Simulation summary

EV93 predicts that the neutral point defect Cu$_{i}$ in Mg$_3$CdZn$_4$S$_8$ (space group Cm) (periodic cell with 32 atoms) (remark: doubtful: the moment doesn't fit the electron count, so bands are partly filled on this k-mesh) has a calculated max. energy gap near E$_F$ of 1.440 eV and a calculated energy gap between occupied and unoccupied states of 0.000 eV.